{"formula": "monocation [Ga(C2H4NO2)(OH)(H2O)3]⁺ in water solution", "case": "octahedral, singlet, ligand bound by 1 amine N and 1 carboxyl O; ligand, in any protonation state: glycinate", "xc": "B3LYP-D4/C-PCM with 12 explicit outer waters", "average bond distance between Ga and the carboxyl O of the ligand [Å]": 1.971, "average Ga–N(amino) bond distance [Å]": 2.086, "average Ga–OH bond length [Å]": 1.904, "Ga–water bond distance (avg.) [Å]": 2.060, "hydrogen-bond number NHB (donor: solute, acceptor: outer waters)": 8, "number of H-bonds accepted from outer-shell waters": 5}
{"formula": "gaseous GeCl(OH2)", "case": "name: aquachlorogermanium", "xc": "ωB97M-V//ωB97X-D3(BJ)", "remark": "not checked against measurements", "adiabatic ionization potential [eV]": 6.36}
{"formula": "a-WO3 surface (4.1 OH nm⁻²) representing the native oxide of tungsten", "case": "reaction O-H* + MoCp2H2 → O-MoH2(C5H5)* + CpH (MoCp2H2 = bis(cyclopentadienyl)dihydridomolybdenum), 1.46 nm² cell, gas at 10 Pa", "xc": "transition-state theory on rev-vdW-DF2//r2SCAN+rVV10", "remark": "not checked against measurements; one patch of a glass that a learned potential made", "Arrhenius activation energy for desorption of the gaseous product at 250 °C [eV]": 1.05, "decadic logarithm of the rate constant for release of the gaseous product from the surface in s⁻¹ at 250 °C": 8.9}
{"formula": "amorphous InGaZnO4 (cooled at 270 K/ps)", "case": "Ga atom (bonded to 4 O at 1.78 to 2.01 Å), defect-free, quenched sample 1", "xc": "r2SCAN with semicore states", "remark": "such values missed their lab check; a learned potential made the glass", "gallium-71 quadrupolar coupling C_Q [MHz]": 39.1}
{"formula": "SiH2I adsorbate on Mo3Si(110), Si-terminated", "xc": "rev-vdW-DF2", "remark": "this method missed its lab check; some starts fell apart, so it may be short-lived", "energy of formation from SiH4(g), HI(g) and H2(g) [eV]": -2.01}
{"formula": "quartz (O2Si)", "sg": "P3_221", "case": "pair made of a sulfur dopant on an oxygen site and a phosphorus dopant on a silicon site, charge +1, atom: O with 1 P at 1.53 Å and 1 Si at 1.69 Å, 1.5 Å from the defect", "xc": "HSE06 ΔSCF on r2SCAN geometries", "remark": "such values missed their lab check", "EB(O 1s) − EB(O 1s, perfect crystal) [eV]": 2.29}
{"formula": "interstitial-type O defect near the boundary of non-crystalline HfO2 on non-crystalline InGaZn4O7", "case": "2.8 Å into the amorphous InGaZn4O7 from interface 1, bonded to 1 In + 1 O + 1 Zn at charge +1, bonded to 1 Ga + 3 Zn at charge -2, Fermi level at the VBM of amorphous InGaZn4O7, against O2 molecules", "xc": "HISS", "remark": "one site in one model; the defect moves or rebonds away from this site; its depth differs with its charge; not checked against measurements", "formation energy (q = -1) [eV]": 3.54}
{"formula": "gas-phase dissociation ZrCl3(Me-amd) → ZrCl3 + Me-amd", "case": "Me-amd: N,N'-dimethylacetamidinato", "xc": "B2GP-PLYP-D3(BJ)//ωB97X-D3(BJ)", "remark": "not checked against measurements", "bond dissociation energy (BDE) at 0 K [eV]": 5.01}
{"formula": "β-N4Si3", "case": "palladium dopant on a silicon site, net spin 3 μB at charge -1 and 2 μB at charge -2", "xc": "DFT-r2SCAN", "remark": "the spin is unsure; such values missed their lab check", "emission linewidth at 0 K for electron capture by the -1 charge state [eV]": 0.46, "emission linewidth at 0 K for hole capture by the -2 charge state [eV]": 0.47}
{"formula": "reaction Mo((CH3)3CN)(N(CH3)2)2* → Mo(N(CH3)2)2* + (CH3)3CN* on Mo(111)", "xc": "harmonic transition-state theory on r2SCAN+rVV10//rev-vdW-DF2", "remark": "the same calculation in rev-vdW-DF2 missed its lab check on barriers", "base-10 logarithm of the forward reaction rate constant in s⁻¹ at 200 °C": 8.8, "base-10 logarithm of the forward reaction rate constant in s⁻¹ at 300 °C": 9.6, "base-10 logarithm of the forward reaction rate constant in s⁻¹ at 400 °C": 10.1}
{"formula": "HBr on unpassivated In0.5Ga0.5As(110)", "case": "coverage 0.69 per nm², intact", "xc": "r2SCAN+rVV10", "remark": "this method missed its lab check; the alloy is an ordered stand-in; at best metastable, as a reacted form is lower in r2SCAN+rVV10", "adsorption energy E_ads (negative = exothermic) [eV]": -0.43}
{"formula": "bare Ru(0001)", "case": "reaction Ru(cymene)(chd) → C16H21Ru* + H* (by C-H scission; Ru(cymene)(chd) = (1,3-cyclohexadiene)(p-cymene)ruthenium) at a full inhibitor layer of bis(dimethylamino)dimethylsilane (bound by SiMe2(NMe2)2 → SiC6H17N2* + ½ H2; 1.9 per nm²), less one molecule per cell,, 1.57 nm² cell, gas at 10 Pa", "xc": "transition-state theory on r2SCAN+rVV10", "remark": "not checked against measurements; a spectator ligand has slipped on or left its metal; from a constrained structure, not a true saddle; the top may be a constrained point on the way into the layer; with estimated vibrations", "log10 of the rate constant of the reverse reaction in s⁻¹ at 250 °C": -0.2}
{"formula": "the aqueous conversion of [Cd(H3SiO4)(H2O)5]⁺ (octahedral, singlet, ligand bound by 1 O, protonated at O ×3) to [Cd(H3SiO4)(H2O)6]⁺ (pentagonal bipyramidal, singlet, ligand bound by 1 O, protonated at O ×3)", "case": "balanced by liquid water; ligand, in any protonation state: silicate", "xc": "PBE0-D3(BJ)/SMD//B3LYP-D4 with no outer waters", "remark": "not checked against measurements", "ΔG⦵ at 25 °C [kJ/mol]": 19.2}
{"formula": "gas-phase reaction ZrCl3(hmds) → ZrCl3 + hmds", "case": "hmds: bis(trimethylsilyl)amido", "xc": "CCSD(T)//PBE0-D3(BJ)", "remark": "not checked against measurements", "enthalpy of bond dissociation at 298 K [kJ/mol]": 460.4}
{"formula": "gas-phase dissociative electron attachment e⁻ + SbH2(OiPr) → SbH2 + OiPr⁻", "xc": "CCSD(T)//ωB97X-D3(BJ)", "remark": "not checked against measurements", "thermodynamic energy threshold E_thr at 0 K [eV]": 1.03}
{"formula": "pair of neutral Fe and Rb atoms in vacuum", "case": "lowest electronic state found, head-on collision, by centre-of-mass energy", "xc": "scalar-relativistic CCSD(T)", "remark": "not checked against measurements; less sure, as one determinant describes the pair poorly", "minimum approach distance at an energy of 10 eV [Å]": 1.574}
{"formula": "gas-phase dissociation GaBr3(SMe2)⁺ → GaBr3 + Me2S⁺", "xc": "ωB97M-V//ωB97X-D3(BJ)", "remark": "not checked against measurements", "ΔE_diss(0 K) [eV]": 0.35}
{"formula": "non-crystalline In–Ga–Zn oxide with [In]:[Ga]:[Zn] = 1:1:2", "case": "O atom (neighbours Ga at 1.88 Å (which has 4 O), Zn at 2.00 Å (4 O), In at 2.10 Å (4 O), Zn at 2.21 Å (5 O); 3.78 Å from the defect) at an O vacancy (charge +1; the missing O was bonded to 2 In and 2 Zn; nearest metals In at 2.0 Å, Zn at 2.0 Å, In at 2.5 Å, Zn at 2.6 Å and Zn at 3.5 Å)", "xc": "DFT-r2SCAN", "remark": "a learned potential made the glass; this form is never the stable one in HSE06", "s-orbital spin population in the atom's PAW sphere [electrons]": 0.003, "p-electron spin moment of the atom within its PAW sphere [electrons]": 0.040}
{"formula": "clean NiAl(110) surface", "case": "Si atom (bonded to 2 Cl, and to 2 Ni of the surface) of intact adsorbed SiCl2, coverage 1.08 per nm²", "xc": "PBEsol ΔSCF on r2SCAN+rVV10 geometries", "remark": "not checked against measurements", "silicon 2p3/2 core-electron binding energy shift (ΔCEBE) from Si bonded to 2 Cl in gaseous SiCl2, after addition of the work function of the surface without adsorbate [eV]": -3.83}
{"formula": "Si(100)-(2×1) with one OH and one H on each dimer (OH all on the same side of the row) and adsorbed TaCl5", "case": "coverage 0.85 per nm², intact", "xc": "r2SCAN+rVV10", "remark": "not checked against measurements", "adsorption energy E_ads (negative = exothermic) [eV]": -1.49}
{"formula": "the Σ9 (221)[1-10] symmetric tilt grain boundary in bcc Nb", "xc": "RPBE", "remark": "the same calculation in r2SCAN missed its lab check", "grain-boundary energy, γGB [J/m^2]": 1.203}
{"formula": "zinc-blende BP", "sg": "F-43m", "case": "interstitial Al, charge +3, no free-carrier scattering, 1e20 defects/cm³", "xc": "PBEsol (partly with r2SCAN force constants) + T-matrix and Boltzmann transport", "remark": "the same calculation in r2SCAN missed its lab check on dopants that give free carriers; from a small supercell, whose images affect the defect strongly", "phonon thermal conductivity at room temperature including only the defect's force-constant perturbation and not its mass [W m-1 K-1]": 311}
{"formula": "dissociative electron ionisation of isolated Mo(CO)2(NH3) (products: Mo(CO)(NH3), CO⁺, 2 e⁻)", "xc": "PBE0-D3(BJ)//ωB97X-D3(BJ)", "remark": "not checked against measurements; a ground state's spin is unsure", "thermodynamic energy threshold E_thr at 0 K [eV]": 15.92}
{"formula": "isolated Cu adatom on Co(0001) with 25% Bi in the top layer", "xc": "RPBE", "remark": "the adatom is metastable, as it's lower once it enters or rearranges the surface; the added element's arrangement is assumed", "ΔE for adatom–surface atom exchange [eV]": -0.680}